Calculated properties

compound & symmetry & case & method & remark & result \\
\hline
copper tin fluoride CuSnF$_6$ & P-1, No. 2 & [010] axis strained uniaxially by -3% & hybrid DFT (HSE06) & - & lowest zone-centre optic mode frequency (negative when imaginary) 89.20 cm⁻¹ \\
Ca4BiTe2Br & I4/mmm & at 1 GPa & DFT (r2SCAN) & without LO-TO splitting & ω$_{max}$(Γ) 187 cm⁻¹ \\
InGa$_4$PAs$_4$ & R3m, No. 160 & - & PET-OMAD-S+D3(BJ) (machine-learned potential) & - & Voigt–Reuss–Hill shear modulus 34.06 GPa; Young's modulus E in the Hill approximation 87.64 GPa; stiffness matrix element C11 119.7 GPa; stiffness matrix element C12 45.56 GPa; stiffness matrix element C13 37.52 GPa; stiffness matrix element C33 135.6 GPa \\
actinium lutetium selenide AcLuSe$_3$ & Cmcm, No. 63 & - & DFT (PBEsol) & - & transverse wave speed c$_T$ in a polycrystalline solid 2.051 km s⁻¹; Debye temperature (elastic) 227.1 K \\
Hf$_2$SSe$_2$Te & P3m1, No. 156 & [11-20] axis strained uniaxially by +1.5% & rVV10 & - & near-Fermi-level density of states (DOS, window half-width ≈ 0.2 eV) 0.226 states/eV per atom; ΔE vs. the undeformed cell 1.486 meV atom⁻¹; uniaxial tensile stress (negative in compression) 1.289 GPa \\
Sc2TiN2 & Immm & on the lattice of Sc2ZrN2 & HISS & - & calculated energy band gap 0.00 eV \\
intermetallic NiTa & P4/nmm, No. 129 & - & hybrid DFT (HSE06) & - & cell volume per atom 14.2 Å³/atom \\
ordered Ga$_{0.5}$Al$_{0.5}$N & P-4m2, No. 115 & pressure: 5 GPa & DFT (r2SCAN) & without LO-TO splitting & ω$_{max}$(Γ) 812 cm⁻¹ \\